{"formula": "Fe₂Sr₂BaN₄", "sg": "#71", "xc": "r2SCAN", "band-gap shift per unit pressure [meV/GPa]": -26.8, "theoretical bandgap volume deformation potential α_V [eV]": 1.94, "theoretical derivative of the smallest direct gap with respect to ln V [eV]": 1.99, "logarithmic volume derivative of the magnetic moment": 0.51, "bulk modulus (K) [GPa]": 72.2}
{"formula": "Zr₂ON₂", "sg": "#1", "xc": "r2SCAN", "band-gap shift per unit pressure [meV/GPa]": -3.2, "theoretical bandgap volume deformation potential α_V [eV]": 0.68, "theoretical derivative of the smallest direct gap with respect to ln V [eV]": 0.18, "bulk modulus (K) [GPa]": 213}
{"formula": "VTaBaO₆", "sg": "#143", "xc": "r2SCAN", "band-gap shift per unit pressure [meV/GPa]": -9.3, "theoretical bandgap volume deformation potential α_V [eV]": 0.77, "theoretical derivative of the smallest direct gap with respect to ln V [eV]": 0.65, "bulk modulus (K) [GPa]": 83.0}
{"formula": "Sn₅Zn₂Hg₃Cu₁₀S₂₀", "sg": "#5", "xc": "r2SCAN", "band-gap shift per unit pressure [meV/GPa]": 28.9, "theoretical bandgap volume deformation potential α_V [eV]": -2.13, "bulk modulus (K) [GPa]": 73.5}